Computed values

r²SCAN+U gives Zn2FeSbO6 (space group P21/m) a ⟨q_Bader⟩(Zn) of 1.36 e, a ⟨q_Bader⟩(Fe) of 1.97 e, a ⟨q_Bader⟩(Sb) of 3.05 e and a ⟨q_Bader⟩(O) of -1.29 e.